amorphous In-Ga-Zn oxide (In:Ga:Zn = 2:3:1), Ga atom (bonded to 4 O; to 5 O without the defect; 2.17 Å from the defect) at an O vacancy (charge +2; the missing O was bonded to 1 In and 2 Ga; nearest metals Ga at 2.2 Å, In at 2.2 Å, Ga at 2.8 Å, Zn at 3.0 Å and In at 3.1 Å) by HSE06 on r²SCAN geometries (remark: such values missed their lab check; a learned potential made the glass) → NQCC C_Q for Ga-71 24.8 MHz
hydroxylated wurtzite ZnO(0001) with a bridging OH density of 5.6 × 10¹⁴ cm⁻², surface Zn atom (bonded to 4 O; 1.3 Å below the adsorbate-free surface's top heavy atom; one of 3 alike) beside intact adsorbed Hf(NMe2)4, coverage 0.92 per nm² by r²SCAN ΔSCF on r²SCAN+rVV10 geometries (remark: its lab check passed, but had no case like this; the slab has an unscreened polarization field; the slab's own field lowers the top's lines by roughly 0.2 eV against the substrate's; its calibration, in a metal, may not carry over; a bond of the surface opens; less sure, as electrons probably drifted into a level that the hole pulls down) → Zn 2p3/2 binding energy (referenced to the vacuum level of the adsorbate-free surface, calibrated to one measured line) 1024.55 eV